[r2SCAN] IrPdAgO6 (#163): logarithmic volume derivative of the magnetic moment = 1.00, bulk modulus B = 91.0 GPa
[r2SCAN] ZnNi4Mn (#12): logarithmic volume derivative of the magnetic moment = 1.04, bulk modulus B = 172 GPa
[r2SCAN+U] RuMnCaSrO6 (#4): logarithmic volume derivative of the magnetic moment = 0.82, bulk modulus B = 149 GPa
[r2SCAN+U] Co2CuAgF8 (#65): logarithmic volume derivative of the magnetic moment = 0.11, bulk modulus B = 105 GPa
[r2SCAN] La4Sn2O (I4/mmm): logarithmic volume derivative of the magnetic moment = 0.96, bulk modulus B = 61.4 GPa
[r2SCAN] TaFeSi (Pnma): logarithmic volume derivative of the magnetic moment = 2.14, bulk modulus B = 195 GPa
[r2SCAN] In2Ni3Ti2 (#166): logarithmic volume derivative of the magnetic moment = 1.33, bulk modulus B = 123 GPa
[r2SCAN] HgScY (#11): logarithmic volume derivative of the magnetic moment = 2.57, bulk modulus B = 69.2 GPa